Compound  Space group  System  Theory  Remark  Result
monoclinic Mn$_{3}$CoB$_{4}$(012) surface  Pm  -  PET-MAD, on structures that it relaxed and DFT didn't  on the MnB side of (012), O next to Mn, H to B and Mn  dissociation barrier of adsorbed H$_{2}$O (MLIP, on MLIP-relaxed structures) 1.03 eV; H$_{2}$O dissociation TS energy from a machine-learning potential on structures it optimized -0.059 eV
rhombohedral Fe$_{2}$Co$_{2}$Al(01$\bar{1}$5) surface  R$\bar{3}$m  -  PET-MAD, on structures that it relaxed and DFT didn't  on (01−15), next to Fe  dissociation barrier of adsorbed H$_{2}$O (MLIP, on MLIP-relaxed structures) 0.42 eV; H$_{2}$O dissociation TS energy from a machine-learning potential on structures it optimized -0.27 eV
orthorhombic HfCo$_{3}$Si$_{2}$(001) surface  Pmmn  -  PET-MAD, on structures that it relaxed and DFT didn't  on (001), O next to Hf, H to Co and Hf  dissociation barrier of adsorbed H$_{2}$O (MLIP, on MLIP-relaxed structures) 0.19 eV; H$_{2}$O dissociation TS energy from a machine-learning potential on structures it optimized -0.83 eV
Ti7MoN8  Fm-3m  (100) surface  PET-MAD, on structures that it relaxed and DFT didn't  on the TiN side of (100), O next to Ti, H to N and Ti  dissociation barrier of adsorbed H$_{2}$O (MLIP, on MLIP-relaxed structures) 0.50 eV; H$_{2}$O dissociation TS energy from a machine-learning potential on structures it optimized -0.10 eV
rhombohedral CdAlSbS(11$\bar{2}$0) surface  R3m  -  PET-MAD, on structures that it relaxed and DFT didn't  on (11−20), O next to Al, H to Sb  dissociation barrier of adsorbed H$_{2}$O (MLIP, on MLIP-relaxed structures) 0.63 eV; H$_{2}$O dissociation TS energy from a machine-learning potential on structures it optimized -0.44 eV; E$_{ads}$(dissociated H$_{2}$O, adjacent fragments, MLIP//MLIP) -1.08 eV
B1 scandium mononitride(100) surface  -  -  PET-MAD, on structures that it relaxed and DFT didn't  on (100), O next to Sc, H to N and Sc  dissociation barrier of adsorbed H$_{2}$O (MLIP, on MLIP-relaxed structures) 0.07 eV; H$_{2}$O dissociation TS energy from a machine-learning potential on structures it optimized -0.69 eV
hexagonal Cu$_{2}$ZrSn(11$\bar{2}$0) surface  P6$_{3}$/mmc  -  PET-MAD, on structures that it relaxed and DFT didn't  on (11−20), O next to Zr, H to Cu and Zr  dissociation barrier of adsorbed H$_{2}$O (MLIP, on MLIP-relaxed structures) 0.60 eV; H$_{2}$O dissociation TS energy from a machine-learning potential on structures it optimized -0.46 eV; E$_{ads}$(dissociated H$_{2}$O, adjacent fragments, MLIP//MLIP) -2.30 eV
trigonal ZrTa$_{2}$C$_{3}$(10$\bar{1}$2) surface  P$\bar{3}$m1  -  PET-MAD, on structures that it relaxed and DFT didn't  on (10−12), O next to Zr, H to C and Zr  dissociation barrier of adsorbed H$_{2}$O (MLIP, on MLIP-relaxed structures) 0.35 eV; H$_{2}$O dissociation TS energy from a machine-learning potential on structures it optimized -0.41 eV
Ti4TaIr  C2/m  (010) surface  PET-MAD, on structures that it relaxed and DFT didn't  on (010), nearest to Ti  dissociation barrier of adsorbed H$_{2}$O (MLIP, on MLIP-relaxed structures) 0.05 eV; H$_{2}$O dissociation TS energy from a machine-learning potential on structures it optimized -0.861 eV
rhombohedral Ti$_{2}$TaMo$_{2}$(11$\bar{2}$0) surface  R$\bar{3}$m  -  PET-MAD, on structures that it relaxed and DFT didn't  on (11−20), O next to Ti, H to Ta and Ti  dissociation barrier of adsorbed H$_{2}$O (MLIP, on MLIP-relaxed structures) 0.29 eV; H$_{2}$O dissociation TS energy from a machine-learning potential on structures it optimized -0.533 eV
orthorhombic TaFeB$_{3}$(131) surface  Cmcm  -  PET-MAD, on structures that it relaxed and DFT didn't  on (131), O next to Ta, H to B, Fe and Ta  dissociation barrier of adsorbed H$_{2}$O (MLIP, on MLIP-relaxed structures) 0.67 eV; H$_{2}$O dissociation TS energy from a machine-learning potential on structures it optimized -0.259 eV
tetragonal ordered W$_{0.5}$Mo$_{0.5}$Si$_{2}$(110) surface  P4/mmm  -  PET-MAD, on structures that it relaxed and DFT didn't  on (110), O next to W, H to Si and W  dissociation barrier of adsorbed H$_{2}$O (MLIP, on MLIP-relaxed structures) 0.97 eV; H$_{2}$O dissociation TS energy from a machine-learning potential on structures it optimized -0.06 eV; E$_{ads}$(dissociated H$_{2}$O, adjacent fragments, MLIP//MLIP) -0.64 eV
monoclinic Ti$_{3}$V$_{3}$Ge$_{5}$(010) surface  C2/m  -  PET-MAD, on structures that it relaxed and DFT didn't  on (010), O next to Ti and V, H to Ge and Ti  dissociation barrier of adsorbed H$_{2}$O (MLIP, on MLIP-relaxed structures) 0.73 eV; H$_{2}$O dissociation TS energy from a machine-learning potential on structures it optimized -0.317 eV
D022 TaAl3  I4/mmm  (112) surface  PET-MAD, on structures that it relaxed and DFT didn't  on (112), next to Ta  dissociation barrier of adsorbed H$_{2}$O (MLIP, on MLIP-relaxed structures) 0.73 eV; H$_{2}$O dissociation TS energy from a machine-learning potential on structures it optimized -0.14 eV